tetragonal MnIr8 (I4/mmm) was studied in DFT (r2SCAN), where its lowest plasma frequency ωp along any direction equals 5.55 eV, its max. eigenvalue of the ωp tensor equals 5.75 eV, its ħω_p,a equals 5.55 eV, its plasma frequency along the b axis equals 5.55 eV, its ωp,c equals 5.75 eV and its √⟨v_F²⟩ equals 4.71 10⁵ m/s.